DFT results

ferroelectric orthorhombic HfO₂, Sr_Hf-Ta_Hf pair, charge 0, spin 1/2, about C1 symmetry, nucleus: Hf with 7 O at 2.03 to 2.27 Å, 4.0 Å from the atom with the most spin by DD-PBE0 on HSE06 geometries (remark: this charge is never the stable one; the electron may be partly the host's own) -> net spin on the atom (in its Voronoi cell) 0.008 electrons
4H-SiC, Pd_Si, 4H polytype, charge +1, spin 1/2, on the hexagonal site of Si, about C3v symmetry, nucleus: Si with 4 C at 1.86 to 1.88 Å, 1.86 Å from the atom with the most spin, mean of 3 alike by PBEsol on HSE06 geometries -> net spin on the atom (in its Voronoi cell) 0.011 electrons